{"formula": "CrCmTeO6", "sg": "P-31c", "xc": "r2SCAN+U", "site moments (Cr) [μB]": -2.42, "site moments (Cm) [μB]": 6.46}
{"formula": "Ni1 O11 P4", "sg": "P2₁/c", "xc": "r2SCAN+U", "site moments (Ni) [μB]": 1.76}
{"formula": "α-KMo₂O₂(PO₄)(P₂O₇)", "xc": "r2SCAN+U", "site moments (Mo) [μB]": 0.43}
{"formula": "Ga1 Ge1 La1 Mg2", "sg": "I4mm", "xc": "r2SCAN meta-GGA", "site moments (La) [μB]": 0.10}
{"formula": "Br6 K1 Mg1 Pu1", "sg": "P-31c", "xc": "r2SCAN+rVV10", "site moments (Pu) [μB]": 4.80}
{"formula": "Ag1 F6 Ga1 Ni1", "sg": "P-31c", "xc": "r2SCAN+U", "site moments (Ni) [μB]": 1.75, "site moments (F) [μB]": 0.03}
{"formula": "Hf1 Sc3", "sg": "Imm2", "xc": "r2SCAN meta-GGA", "site moments (Hf) [μB]": 0.08}
{"formula": "Ca1 F11 Pu2", "sg": "Ibam", "xc": "r2SCAN+U", "site moments (Pu) [μB]": 3.14}
{"formula": "SrFeSi4O10", "sg": "P4/ncc", "xc": "r2SCAN+U", "site moments (Fe) [μB]": 3.45}
{"formula": "Fe1 Mn5 O12", "sg": "C2/m", "xc": "r2SCAN+U+rVV10", "site moments (Fe) [μB]": 2.00}
{"formula": "Mg1 O12 P3 Ti1 W1", "sg": "Cc", "xc": "r2SCAN+U", "site moments (Ti) [μB]": -0.70, "site moments (W) [μB]": 0.91}
{"formula": "C1 Fe3", "sg": "R-3c", "xc": "r2SCAN meta-GGA", "site moments (Fe) [μB]": 2.31, "site moments (C) [μB]": -0.18}
{"formula": "Mo1 O6 Si1 V2", "sg": "P1", "xc": "r2SCAN+U", "site moments (Mo) [μB]": -1.58}
{"formula": "Ba4 Ca1 Nb3 O12", "sg": "Im-3m", "xc": "r2SCAN meta-GGA", "site moments (Nb) [μB]": 0.13}
{"formula": "Cl4 Cr1 Cs2 F2", "sg": "C2/m", "xc": "r2SCAN+U+rVV10", "site moments (Cr) [μB]": 1.68}
{"formula": "Cr2 Cu2 O7", "sg": "Fdd2", "xc": "r2SCAN+U", "site moments (Cu) [μB]": 0.56, "site moments (Cr) [μB]": -0.69}